Computed values

Compound  Symmetry  Functional  Result
γ-sodium ferrite(001) surface  -  r2SCAN  surface energy per unit area 1.21 J m-2
FeV₂N₃  P6̄m2  PBEsol  ρ 6.67 g/cc; energy relative to the most stable decomposition products 124 meV atom⁻¹; D(EF) 0.27 per eV per atom
LiMg₈Mn₂ScV₃O₁₅  P1  r²SCAN+U  bulk modulus B0 164 GPa
β-copper(II) orthovanadate  -  r²SCAN+U  net magnetic moment μ 0.00 Bohr magnetons per atom